We ran DD-RSH-CAM on Sb vacancy in Al4SbAs3 in P-43m (remark: further charges may be stable) and found that its E(3+/+) - E$_{VBM}$ is 0.11 eV and its E$_{CBM}$ - E(3+/+) is 1.36 eV.
We ran r2SCAN with HSE06 band edges on the $\mathrm{W_{Nb}}$ defect in Ba$_{2}$TmNbO$_{6}$ in No. 225 (remark: further charges may be stable; 4f levels left out) and found that its E(+/0) - E$_{VBM}$ is 3.57 eV and its E$_{CBM}$ - E(+/0) is 0.92 eV.
We ran hybrid DFT (HSE06) on Nb on Zr's site in ZrF4 in P21/c and found that its E(0/-) - E$_{VBM}$ is 6.86 eV and its E$_{CBM}$ - E(0/-) is 0.98 eV.
When the $\mathrm{Se_{Te}}$ defect in Ge$_{2}$TeSe in No. 160 is calculated with DD-RSH-CAM (remark: further charges may be stable), the E(0/2-) - E$_{VBM}$ is 0.28 eV and the E$_{CBM}$ - E(0/2-) is 0.09 eV.
We ran r2SCAN with HSE06 band edges on the $\mathrm{W_{As}}$ defect in Ba$_{3}$(AsO$_{4}$)$_{2}$ in No. 166 and found that its E(+/0) - E$_{VBM}$ is 4.99 eV, its E$_{CBM}$ - E(+/0) is 1.29 eV, its E(0/-) - E$_{VBM}$ is 5.23 eV and its E$_{CBM}$ - E(0/-) is 1.05 eV.
When the $\mathrm{O_{F}}$ defect in cuspidine (Ca$_{4}$Si$_{2}$O$_{7}$F$_{2}$) (site 4e at 0.43 0.51 0.6) is calculated with r2SCAN with HSE06 band edges, the E(+/0) - E$_{VBM}$ is 1.02 eV, the E$_{CBM}$ - E(+/0) is 5.44 eV, the E(0/-) - E$_{VBM}$ is 1.71 eV and the E$_{CBM}$ - E(0/-) is 4.74 eV.
When the $\mathrm{H_{i}}$ defect in CuAu-I-type Ga$_{2}$SbAs is calculated with DD-RSH-CAM, the E(+/-) - E$_{VBM}$ is 0.50 eV and the E$_{CBM}$ - E(+/-) is 0.19 eV.
We ran hybrid DFT (HSE06) on O on As's site in Ge2SiAs3 in C2/m (site 4i at 0.34 0 0.33) and found that its E(+/0) - E$_{VBM}$ is 0.28 eV, its E$_{CBM}$ - E(+/0) is 0.83 eV, its E(0/-) - E$_{VBM}$ is 0.52 eV and its E$_{CBM}$ - E(0/-) is 0.58 eV.
We ran hybrid DFT (HSE06) on N on O's site next to Sr on La's site in rhombohedral LaAlO3 in R-3c (remark: N_O–Sr_La(+5) may not be converged) and found that its E(5+/3+) - E$_{VBM}$ is 0.45 eV and its E$_{CBM}$ - E(5+/3+) is 5.02 eV.
We ran hybrid DFT (HSE06) on the $\mathrm{Sb_{Se}}$ defect in Ga$_{4}$SnSb$_{2}$Se in No. 121 and found that its E(0/-) - E$_{VBM}$ is 0.02 eV and its E$_{CBM}$ - E(0/-) is 0.65 eV.
We ran DFT (r2SCAN) on P on Ge's site next to interstitial H in alpha-quartz GeO2 in P3121 (remark: the host may rearrange around P_Ge–H_i(0)) and found that its E(2+/0) - E$_{VBM}$ is 2.98 eV.
When antisite vanadium on the zirconium sublattice in CaZrV$_{2}$O$_{8}$ in No. 119 is calculated with DD-RSH-CAM, the E(+/0) - E$_{VBM}$ is 1.03 eV and the E(0/-) - E$_{VBM}$ is 2.11 eV.
We ran r2SCAN with HSE06 band edges on the $\mathrm{W_{Nb}}$ defect in Sr$_{4}$AlNbO$_{8}$ in No. 14 and found that its E(+/0) - E$_{VBM}$ is 3.77 eV, its E$_{CBM}$ - E(+/0) is 0.83 eV, its E(0/-) - E$_{VBM}$ is 4.22 eV and its E$_{CBM}$ - E(0/-) is 0.39 eV.
When a $\mathrm{N_{O}}$-$\mathrm{Sr_{Zr}}$ pair in monoclinic ZrO$_{2}$ is calculated with DFT (r2SCAN) (remark: N_O–Sr_Zr(0) is lower with its parts further apart), the E(2+/0) - E$_{VBM}$ is 1.21 eV and the E(0/-) - E$_{VBM}$ is 1.59 eV.
When the $\mathrm{Sb_{Ge}}$ defect in Al$_{4}$GeO$_{8}$ in No. 12 is calculated with DD-RSH-CAM, the E(+/-) - E$_{VBM}$ is 6.35 eV and the E$_{CBM}$ - E(+/-) is 1.79 eV.
We ran hybrid DFT (HSE06) on interstitial H in BiSb7Te12 in C2/m and found that its E(+/-) - E$_{VBM}$ is 0.37 eV and its E$_{CBM}$ - E(+/-) is 0.12 eV.
When Cr on Al's site in amorphous Al2O3 (mean over sites) is calculated with DFT (r2SCAN) (remark: the same calculation in HSE06 failed its lab check; a learned potential made the glass), the E(3+/2+) - E$_{VBM}$ is -0.92 eV, the E(2+/+) - E$_{VBM}$ is -0.24 eV, the E(+/0) - E$_{VBM}$ is 0.91 eV, the E(0/-) - E$_{VBM}$ is 3.54 eV and the E(3+/+) - E$_{VBM}$ is -0.58 eV.
When the $\mathrm{N_{i}}$ defect in YSc$_{2}$N$_{3}$ in No. 164 is calculated with hybrid DFT (HSE06), the E(2+/+) - E$_{VBM}$ is 0.24 eV, the E$_{CBM}$ - E(2+/+) is 0.67 eV, the E(+/0) - E$_{VBM}$ is 0.70 eV, the E$_{CBM}$ - E(+/0) is 0.21 eV, the E(0/-) - E$_{VBM}$ is 0.78 eV and the E$_{CBM}$ - E(0/-) is 0.13 eV.
When the $\mathrm{Te_{Ge}}$ defect in alpha-GeTe is calculated with DD-RSH-CAM (remark: further charges may be stable), the E(2+/0) - E$_{VBM}$ is 0.14 eV and the E$_{CBM}$ - E(2+/0) is 0.43 eV.
We ran hybrid DFT (HSE06) on interstitial Si in CdSiSb2 in I-42d (remark: further charges may be stable) and found that its E(2+/0) - E$_{VBM}$ is 0.28 eV, its E$_{CBM}$ - E(2+/0) is 0.66 eV, its E(0/2-) - E$_{VBM}$ is 0.85 eV and its E$_{CBM}$ - E(0/2-) is 0.09 eV.
We ran DD-RSH-CAM on the $\mathrm{H_{i}}$ defect in Al$_{8}$SbAs$_{7}$ in No. 216 and found that its E(+/-) - E$_{VBM}$ is 0.78 eV and its E$_{CBM}$ - E(+/-) is 1.02 eV.
When the $\mathrm{H_{i}}$ defect in AgCuZnSiTe$_{4}$ in No. 82 is calculated with hybrid DFT (HSE06), the E(+/-) - E$_{VBM}$ is 0.27 eV and the E$_{CBM}$ - E(+/-) is 0.71 eV.
When the $\mathrm{N_{i}}$ defect in InAlN$_{2}$ in No. 26 is calculated with r2SCAN with HSE06 band edges (remark: further charges may be stable), the E(3+/2+) - E$_{VBM}$ is 0.02 eV, the E$_{CBM}$ - E(3+/2+) is 2.48 eV and the E(2+/+) - E$_{VBM}$ is 0.58 eV.
When the $\mathrm{Mo_{i}}$ defect in 2H-MoTe$_{2}$ in No. 194 is calculated with r2SCAN+rVV10 with HSE06 band edges, the E(+/0) - E$_{VBM}$ is 0.71 eV, the E$_{CBM}$ - E(+/0) is 0.48 eV, the E(0/-) - E$_{VBM}$ is 1.13 eV and the E$_{CBM}$ - E(0/-) is 0.05 eV.
When the $\mathrm{v_{Se}}$ defect in Ge$_{4}$Te$_{3}$Se in No. 160 is calculated with hybrid DFT (HSE06), the E(2+/0) - E$_{VBM}$ is 0.10 eV and the E$_{CBM}$ - E(2+/0) is 0.39 eV.
When the $\mathrm{H_{i}}$ defect in chalcostibite CuSbS$_{2}$ is calculated with DD-RSH-CAM, the E(+/-) - E$_{VBM}$ is 1.16 eV and the E$_{CBM}$ - E(+/-) is 0.63 eV.
We ran DD-RSH-CAM on the $\mathrm{Sb_{Ge}}$ defect in scheelite ZrGeO$_{4}$ and found that its E(+/-) - E$_{VBM}$ is 5.01 eV and its E$_{CBM}$ - E(+/-) is 1.96 eV.
When the $\mathrm{v_{Zn}}$ defect in Sr$_{3}$ZnPtO$_{6}$ in No. 167 is calculated with DD-RSH-CAM (remark: further charges may be stable), the E(+/0) - E$_{VBM}$ is 0.69 eV and the E$_{CBM}$ - E(+/0) is 4.99 eV.
When F on O's site in baddeleyite-type NbON in P21/c is calculated with r2SCAN with HSE06 band edges (remark: further charges may be stable), the E(+/0) - E$_{VBM}$ is 2.75 eV and the E$_{CBM}$ - E(+/0) is 0.02 eV.
When the $\mathrm{H_{i}}$ defect in HgGa$_{4}$Sb$_{4}$Te in No. 160 is calculated with hybrid DFT (HSE06), the E(+/-) - E$_{VBM}$ is 0.36 eV and the E$_{CBM}$ - E(+/-) is 0.21 eV.
When the $\mathrm{Ba_{Bi}}$ defect in BaBi$_{2}$O$_{4}$ in No. 12 (site 4i at 0.1 0 0.81) is calculated with r2SCAN+rVV10 with HSE06 band edges (remark: further charges may be stable), the E(3+/0) - E$_{VBM}$ is 0.90 eV, the E$_{CBM}$ - E(3+/0) is 2.81 eV, the E(0/-) - E$_{VBM}$ is 1.33 eV and the E$_{CBM}$ - E(0/-) is 2.39 eV.
We ran DD-RSH-CAM on vanadium at the silicon position in 3C-SiC in No. 216 (remark: further charges may be stable) and found that its E(+/0) - E$_{VBM}$ is 1.12 eV, its E$_{CBM}$ - E(+/0) is 1.34 eV, its E(0/-) - E$_{VBM}$ is 1.93 eV and its E$_{CBM}$ - E(0/-) is 0.52 eV. In the lab, SiC (3C, F-43m) shows a defect level above the valence band of 1.7 eV (for V, donor, Si site, optical photoionization threshold, p-type, photo-EPR threshold) and a defect level below the conduction band of 0.66 eV (for V, 300 K, donor). In the lab, SiC (6H, P63mc) shows a defect level above the valence band of 2.4 eV (for V, acceptor) and a defect level below the conduction band of 0.66 eV (single crystal, for V, acceptor, substitutional on Si site, temperature-dependent resistivity).